First-principles data

| crystal | symmetry | system | method | result |
|---|---|---|---|---|
| CdSn2ZnO4 | Imm2 | - | vdW-DF-cx | V/N 16.8 Å^3/atom |
| NaAuO2 | Cmcm | +3% [010] uniaxial strain | GGA-PBEsol | longest Au bond length in the first coordination shell 2.010 angstrom; average transverse strain -0.993 % |
| Cd3HgZn4Se8 | R3m | - | r²SCAN | unit cell dimension a 4.164 angstrom; c-axis lattice parameter 82.52 angstrom; ρ 5.753 g/cm³; mean nearest-neighbor separation 2.514 angstrom; minimum first-shell distance around Cd 2.616 angstrom; longest Cd bond length in the first coordination shell 2.651 angstrom |
| Ca3Mo2O7 | I4/mmm | lattice fixed to that of Ca3Mn2O7 | r2SCAN+rVV10 | electronic density of states near the Fermi level (within about 0.4 eV) 0.329 states/eV per atom |